First-principles data

C49 zirconium disilicide, Sc-on-Zr substitution, 25% Sc-doped by HSE (remark: doubtful: the average over energy may be far from the value at the Fermi level itself, and can even change the other way) -> near-Fermi-level density of states (DOS, window half-width ≈ 0.4 eV) 0.156 states/eV per atom
HMnCl3 (P-1) by rVV10 (remark: not the ground state; doubtful) -> mh* (harmonic average over directions) 1.478 m0
Hf3Zr3CN3 (Cm), V substituting for Hf (next to 3 N), 1 in 9 by MS-B86bl (remark: doubtful: it includes the strain energy of another functional's geometry) -> substitutional energy 1.18 eV
Sc4ZrCu (P4/mmm), neutral vacancy on the Sc sublattice (12-fold site), supercell size: 24 atoms, reference: pure elements by r²SCAN -> defect formation energy 2.18 eV